First-principles data

MACE-MPA-0 (machine-learned potential) predicts that ordered Mg₀.₅Cd₀.₅SeO₄ in C2/m has a G_VRH of 29.54 GPa, a Young's modulus E in the Hill approximation of 74.78 GPa, a maximum zone-centre vibrational frequency of the computational cell of 874.1 cm⁻¹, a ΔE_mix vs. Cmcm MgSeO₄ and Cmcm CdSeO₄ of -1.478 meV atom⁻¹, a ν_H of 0.266 and a polycrystalline longitudinal elastic wave velocity v_l of 4.712 km s⁻¹.

MEAM (force field) gives Mn₂FeCoNi₁₂ in I4/mmm a G_VRH of 79.23 GPa, a Young's modulus E in the Hill approximation of 207.8 GPa, a maximum zone-centre vibrational frequency of the computational cell of 311.4 cm⁻¹ and a ΔE_mix vs. P4/mmm MnCoNi₆ and P4/mmm MnFeNi₆ of 10.57 meV atom⁻¹.

PET-OMAD-S+D3(BJ) (machine-learned potential) predicts that ordered AlP₀.₆As₀.₄ in R3m has a G_VRH of 39.34 GPa, a Young's modulus E in the Hill approximation of 101.6 GPa, a C11 of 142.8 GPa, a C12 of 55.43 GPa, a C13 of 45.42 GPa and a C33 of 150.7 GPa.

SevenNet-l3i5 (machine-learned potential) gives Li3AgMg2C4O12 in P1 a G_VRH of 17.65 GPa, a Young's modulus E in the Hill approximation of 45.71 GPa, a maximum zone-centre vibrational frequency of the computational cell of 1460 cm⁻¹, a ν_H of 0.295, a polycrystalline longitudinal elastic wave velocity v_l of 4.529 km s⁻¹ and an aggregate shear-wave velocity V_S of 2.444 km s⁻¹.

MACE-MPA-0 (machine-learned potential) gives ordered Ba₀.₅Sr₁.₅HgBi₂ in Cm a G_VRH of 9.32 GPa, a Young's modulus E in the Hill approximation of 25.17 GPa, a maximum zone-centre vibrational frequency of the computational cell of 120.3 cm⁻¹, a ΔE_mix vs. Ibam Ba₂HgBi₂ and Ibam Sr₂HgBi₂ of 6.512 meV atom⁻¹, a ν_H of 0.350 and a polycrystalline longitudinal elastic wave velocity v_l of 2.373 km s⁻¹.

MACE-MPA-0+D3(BJ) (machine-learned potential) gives GaP3O9 in Cc a G_VRH of 49.32 GPa, a Young's modulus E in the Hill approximation of 117.7 GPa, a maximum zone-centre vibrational frequency of the computational cell of 1275 cm⁻¹, a ν_H of 0.193, a polycrystalline longitudinal elastic wave velocity v_l of 6.351 km s⁻¹ and an aggregate shear-wave velocity V_S of 3.916 km s⁻¹.

PET-OMat-S (machine-learned potential) predicts that FeTi₂P₂Cl₂ in Cm has a G_VRH of 21.72 GPa, a Young's modulus E in the Hill approximation of 50.08 GPa, a ν_H of 0.153, a polycrystalline longitudinal elastic wave velocity v_l of 3.892 km s⁻¹, an aggregate shear-wave velocity V_S of 2.491 km s⁻¹ and a Debye temperature Θ_D from the average sound velocity of 303.9 K.

PBEsol predicts that Cs2TeBr5Cl in I4mm has a G_VRH of 6.32 GPa, a Young's modulus E in the Hill approximation of 15.98 GPa, a maximum zone-centre vibrational frequency of the computational cell of 242.8 cm⁻¹, a ΔE_mix vs. Fm3̄m Cs₂TeCl₆ and Fm3̄m Cs₂TeBr₆ of 2.170 meV atom⁻¹, a ν_H of 0.264 and a polycrystalline longitudinal elastic wave velocity v_l of 2.127 km s⁻¹.

SevenNet-l3i5+D3(BJ) (machine-learned potential) predicts that InSiGeNbO₈ in I4̄m2 has a G_VRH of 73.70 GPa, a Young's modulus E in the Hill approximation of 197.2 GPa, a C11 of 341.5 GPa, a C12 of 81.99 GPa, a C13 of 144.5 GPa and a C33 of 425.2 GPa.

PBEsol gives ordered Al₀.₂₅In₀.₇₅P₀.₂₅As₀.₇₅ in Amm2 a G_VRH of 30.77 GPa, a Young's modulus E in the Hill approximation of 79.27 GPa, a ΔE_mix vs. Amm2 In₄PAs₃ and Amm2 Al₄PAs₃ of 9.063 meV atom⁻¹, a ν_H of 0.288, a calculated Vickers hardness (empirical relation) of 4.647 GPa and a polycrystalline longitudinal elastic wave velocity v_l of 4.551 km s⁻¹.

SevenNet-l3i5 (machine-learned potential) gives cubic perovskite CsHgF₃ in Pm3̄m a G_VRH of 15.55 GPa, a Young's modulus E in the Hill approximation of 42.12 GPa, a C11 of 75.46 GPa, a C12 of 34.72 GPa and a C44 of 12.96 GPa.

MACE-MPA-0 (machine-learned potential) predicts that SnPbGe₂Si₁₆ in Pm has a G_VRH of 36.87 GPa, a Young's modulus E in the Hill approximation of 94.96 GPa, a maximum zone-centre vibrational frequency of the computational cell of 424.7 cm⁻¹ and a ΔE_mix vs. R3m SnGeSi₈ and R3m PbGeSi₈ of 0.931 meV atom⁻¹.